r2SCAN predicts that the N-Ti pair (NC–TiSi) in 4H-SiC (energetically preferred configuration in each charge state) (remark: not checked against measurements) has an algebraically smallest eigenvalue of Pij, the elastic dipole tensor, in the 0 charge state (positive if the crystal expands) of -0.9 eV, a median of the three elastic dipole tensor eigenvalues for the defect with charge 0 (positive when the crystal tends to expand) of 7.3 eV and a P1 in the 0 charge state (elastic dipole principal values ordered P1 ≥ P2 ≥ P3, positive for dilatation of the crystal) of 10.3 eV.

DD-r2SCAN gives the Ti-vacancy pair (TiHf–VO) in monoclinic HfO2 (energetically preferred configuration in each charge state) (remark: the supercell may bias an open shell's anisotropy; not checked against measurements) an algebraically smallest eigenvalue of Pij, the elastic dipole tensor, in the 0 charge state (positive if the crystal expands) of -7.7 eV, a median of the three elastic dipole tensor eigenvalues for the defect with charge 0 (positive when the crystal tends to expand) of -4.1 eV and a P1 in the 0 charge state (elastic dipole principal values ordered P1 ≥ P2 ≥ P3, positive for dilatation of the crystal) of -2.7 eV.